Computed values

At the PBEsol level, CdZn3S4 in P3m1 shows a volume per atom of 20.5 Å³/atom. According to PBE, Cu3AgBr4 (copper silver bromide) in #215 ((001) biaxial strain, ε = -2%) has an energy difference ΔE with respect to the unstrained lattice of 1.752 meV per atom and an average in-plane stress (tensile positive) of -0.533 GPa. At the MACE-MPA-0 (machine-learned potential) level, ZrN in P63/mmc (remark: without LO-TO splitting) shows a highest phonon wavenumber at q = 0 (without LO–TO splitting) of 601 cm-1. According to SCAN, CHf2N2V in #107 (remark: not the ground state; doubtful: it includes the strain energy of another functional's geometry) has a heat of formation of -1.39 eV per atom. At the HSE06 level, Cs2IrCl6 in Fm-3m shows a magnetic moment of 0.11 μB per atom. According to PBE, CaVS3 (calcium vanadium sulfide) in #99 (spins antiparallel between neighbouring (001) planes) has a magnetic moment of 0.00 μB per atom. At the PET-OMat-S (machine-learned potential) level, intermetallic MnFe2CoNi8 in #25 shows a bulk modulus B0 of 171 GPa. At the PBE+D3(BJ) level, CaZrO2I2 in P4mm (at 2 GPa) shows an a of 3.780 angstrom, a unit cell dimension c of 8.767 angstrom, a crystallographic density Dx of 5.529 g cm⁻³, an avg. NN distance rNN of 2.504 angstrom, a shortest Ca–neighbor distance in the first coordination shell of 2.345 angstrom and a first-shell Ca bond distance (max.) of 2.345 angstrom. According to MACE-MPA-0 (machine-learned potential), elpasolite BiBr6Cs2Na has a volume per atom of 39.4 Å³/atom. At the rev-vdW-DF2 level, shandite Co3InS2Sn ((11-20)-plane biaxial strain: +3%, cell clamped out of plane) shows an energy difference ΔE with respect to the unstrained lattice of 19.27 meV per atom and an average in-plane stress (tensile positive) of 6.014 GPa. At the r2SCAN level, Ca2RuO4 in Cmce shows a magnetic moment of 0.29 μB per atom. At the PET-OMat-S (machine-learned potential) level, GaInSTe in #69 (under 3 GPa pressure) shows a volume per atom of 25.4 Å³/atom. At the r2SCAN level, O8Si3Zr in #156 shows a calculated Eg (direct) of 5.051 eV. At the MACE-MPA-0 (machine-learned potential) level, intermetallic RuNi2Sn in #225 shows a volume per atom of 13.9 Å³/atom. According to HSE06, C5Si4Zr in #160 (same cell size and shape as GeSi4C5) has a calculated Eg (direct) of 1.219 eV. At the PBE+U level, GdYFe2O6 (gadolinium yttrium iron oxide) in #26 shows a heat of formation of -2.86 eV per atom.